Calculated properties

## NaAuThTe3 (Cmcm)
r2SCAN+rVV10 results
Au–Te nearest-neighbor distance: 2.76 Å
Th–Te nearest-neighbor distance: 3.14 Å
Na–Te nearest-neighbor distance: 3.30 Å